{"compound": "triclinic zinc pyrosulfate", "space_group": "No. 2", "method": "HSE06", "calculated Eg (direct) [eV]": 6.933}
{"compound": "monoclinic GeCl₂Br₂", "space_group": "No. 15", "method": "PBEsol+D3", "V/N [A^3/atom]": 28}
{"compound": "tetragonal Ce₂Pt₄ZnAl₃", "space_group": "No. 115", "method": "PET-OMat-S (machine-learned potential)", "VRH shear modulus G [GPa]": 17.94, "Hill Young's modulus EH [GPa]": 51.02, "C11 [GPa]": 130.6, "C12 [GPa]": 81.24, "C13 [GPa]": 107.4, "C33 [GPa]": 148.9}
{"compound": "monoclinic Co₃Pt₃Cu", "space_group": "No. 8", "method": "EAM (force field)", "V/N [A^3/atom]": 13}
{"compound": "CTl4Cl6O", "space_group": "R3m", "method": "HSE06", "calculated electronic band gap [eV]": 1.8}
{"compound": "ilmenite-type ZnSnO3", "space_group": "R-3", "method": "PBEsol", "hole effective mass mh* harmonically averaged over directions [m_0]": 2.536}
{"compound": "HfAuGeSi", "space_group": "P4/nmm", "method": "r2SCAN+rVV10", "remark": "doubtful: it includes the strain energy of another functional's geometry", "enthalpy of formation [eV per atom]": -0.3}
{"compound": "orthorhombic Fe₃Co₂PtNi₂", "space_group": "No. 69", "method": "EAM (force field)", "bulk modulus [GPa]": 169}
{"compound": "rhombohedral lanthanum cobaltate", "system": "(0001)-plane biaxial strain: +0.5%", "method": "LDA", "density of electronic states g(E) within roughly 0.2 eV on either side of the Fermi level [states/eV per atom]": 0.653}
{"compound": "hexagonal CsPuCO₅", "space_group": "No. 194", "method": "PBEsol", "θD^el [K]": 248.8}
{"compound": "C2Cl4N3P", "space_group": "Cmcm", "system": "at 0.5 GPa", "method": "rVV10", "hole effective mass mh* harmonically averaged over directions [m_0]": 1.607}
{"compound": "tetragonal MgCdY₆Zn₄", "space_group": "No. 123", "method": "PBEsol", "mass density [g/cm^3]": 5.569, "mean nearest-neighbour distance [Å]": 3.070, "lattice parameter a [Å]": 3.545, "cell length c [Å]": 22.11, "avg. NN distance at the Zn site (8 neighbors) [Å]": 3.043}
{"compound": "orthorhombic PdPtS₄", "space_group": "No. 29", "system": "in the unit cell of PdPtSe₄", "method": "r2SCAN", "calculated electronic band gap [eV]": 0.0}
{"compound": "orthorhombic ordered In₀.₈Al₀.₂P₀.₈Sb₀.₂", "space_group": "No. 44", "method": "WC", "enthalpy of formation [eV per atom]": -0.2}
{"compound": "orthorhombic Zr₂IrAu", "space_group": "No. 26", "system": "in the unit cell of Zr₂NiAu", "method": "r2SCAN", "density of electronic states g(E) within roughly 0.2 eV on either side of the Fermi level [states/eV per atom]": 0.578}
{"compound": "InNiF6", "space_group": "R-3", "system": "spins alternating (10-10) planes", "method": "r2SCAN", "total magnetic moment per atom [μB per atom]": 0.0}
{"compound": "rhombohedral Ag₂MoBr₆", "space_group": "No. 148", "method": "r2SCAN+rVV10", "V/N [A^3/atom]": 27}
{"compound": "rhombohedral ordered In₀.₃₇₅Al₀.₆₂₅As₀.₃₇₅Sb₀.₆₂₅", "space_group": "No. 160", "system": "in the unit cell of Ga₃Al₅As₃Sb₅", "method": "r2SCAN0+SOC", "calculated Eg (direct) [eV]": 1.243}
{"compound": "SrFeSb2O6", "space_group": "R3", "system": "on the lattice of CaFeSb2O6", "method": "HSE06", "largest local magnetic moment (spin contribution) [μB]": 3.665}
{"compound": "Fe3B", "space_group": "Pnma", "system": "+1.5% uniaxial strain along [001]", "method": "EV93", "total magnetic moment per atom [μB per atom]": 1.5}
{"compound": "Cu5Zn4Sn", "space_group": "P4/mmm", "method": "LDA (VWN)", "density of electronic states g(E) within roughly 0.2 eV on either side of the Fermi level [states/eV per atom]": 0.278}
{"compound": "orthorhombic Sc₂IrCoGa₄", "space_group": "No. 38", "system": "(001)-plane biaxial strain: +2%", "method": "r2SCAN", "calculated electronic band gap [eV]": 0.0}
{"compound": "Ti6VAl5", "space_group": "P2/m", "method": "r2SCAN-L", "density of electronic states g(E) within roughly 0.4 eV on either side of the Fermi level [states/eV per atom]": 0.923}
{"compound": "tetragonal La₂Ni₃MnGa₄", "space_group": "No. 115", "method": "PBEsol", "bulk modulus [GPa]": 101}